* La3ThPa2N6 [C2/m]: DFT-r2SCAN λ_dip (reflectance) 440 nm, dip reflectivity R_dip 15 %
* Sc5RhAu4 [P4/mmm]: DFT-r2SCAN λ_dip (reflectance) 480 nm, dip reflectivity R_dip 24 %
* CaSi [Pnma]: DFT-r2SCAN λ_dip (reflectance) 450 nm, dip reflectivity R_dip 35 %
* HfPdPt [I4mm]: DFT-r2SCAN λ_dip (reflectance) 500 nm, dip reflectivity R_dip 37 %
* TbMo6S8 [R-3]: DFT-r2SCAN λ_dip (reflectance) 460 nm, dip reflectivity R_dip 40 %
* MoRu3 [Pmm2]: DFT-r2SCAN λ_dip (reflectance) 610 nm, dip reflectivity R_dip 66 %
* SrAgGa3 [Cmcm]: DFT-r2SCAN λ_dip (reflectance) 470 nm, dip reflectivity R_dip 51 %
* LaMg11Rh [C2/m]: DFT-r2SCAN λ_dip (reflectance) 460 nm, dip reflectivity R_dip 62 %
* La2TeS [R-3m]: r2SCAN+rVV10 λ_dip (reflectance) 520 nm, dip reflectivity R_dip 15 %
* YZr2Ga [Cmcm]: DFT-r2SCAN λ_dip (reflectance) 520 nm, dip reflectivity R_dip 45 %
* WCrPt6 [P4/mmm]: DFT-r2SCAN λ_dip (reflectance) 600 nm, dip reflectivity R_dip 59 %
* Y2Si3 [Cmcm]: DFT-r2SCAN λ_dip (reflectance) 390 nm, dip reflectivity R_dip 43 %
* gamma′-Cu3Al: DFT-r2SCAN λ_dip (reflectance) 420 nm, dip reflectivity R_dip 31 %
* Ca3LaMg8 [R3m]: DFT-r2SCAN λ_dip (reflectance) 440 nm, dip reflectivity R_dip 49 %
* CaLaPtAu [Amm2]: DFT-r2SCAN λ_dip (reflectance) 610 nm, dip reflectivity R_dip 32 %
* SrYPt2 [Pmn21]: DFT-r2SCAN λ_dip (reflectance) 510 nm, dip reflectivity R_dip 42 %